First-principles data

Within BEEF-vdW, Ti2PtPdIn2 (P-6m2) is found to have a density of states within about 0.2 eV of the Fermi level of 0.811 states/eV per atom.
Within hybrid DFT (HSE06), intermetallic TiCoAl$_{2}$ (P4/mmm, no. 123) is found to have a density of states within about 0.2 eV of the Fermi level of 0.367 states/eV per atom, a spin polarisation near the Fermi level of -3.03 % and a largest spin moment on one atom of 1.800 μB.
intermetallic Zr$_{2}$VAl$_{3}$ (R$\bar{3}$m, no. 166) (+2.4% uniaxial strain along [0001], other dimensions held) was studied in hybrid DFT (HSE06), where its density of states within about 0.2 eV of the Fermi level equals 0.431 states/eV per atom, its spin polarisation near the Fermi level equals 13.79 %, its largest spin moment on one atom equals 2.101 μB, its energy relative to the unstrained cell equals 7.401 meV/atom and its uniaxial stress, positive in tension equals 5.290 GPa.
Within optB88-vdW, intermetallic Ta$_{3}$Rh$_{5}$ (Cmmm, no. 65) (-0.8% biaxial strain in the (001) plane) is found to have a density of states within about 0.2 eV of the Fermi level of 0.804 states/eV per atom.